{"compound": "gaseous Si(OEt)3⁻", "system": "singlet, anion of: triethoxosilicon", "method": "ωB97X-D3(BJ)", "shortest Si-O distance (center to ligand) [Å]": 1.723, "longest Si-O distance (center to ligand) [Å]": 1.761, "smallest O-Si-O angle [degrees]": 95, "largest O-Si-O angle [degrees]": 101}
{"compound": "gaseous SiOCl(OH)⁺", "system": "doublet, cation of: chloro(hydroxo)oxosilicon", "method": "ωB97X-D3(BJ)", "shortest Si-O distance (center to ligand) [Å]": 1.558, "longest Si-O distance (center to ligand) [Å]": 1.621, "Si-Cl distance [Å]": 1.931, "smallest Cl-Si-O angle [degrees]": 117, "largest Cl-Si-O angle [degrees]": 122, "O-Si-O angle [degrees]": 121}